| crystal | case | theory | remark | segregation energy relative to a substitutional site in bulk NiAl (negative = favorable segregation) [eV] |
|---|---|---|---|---|
| Mn substituting for Al at the Σ3 (111)[1-10] symmetric tilt grain boundary in NiAl with the CsCl structure | substituting on the most open Al site, one solute atom per 0.57 nm² | r²SCAN | not checked against measurements | -0.13 |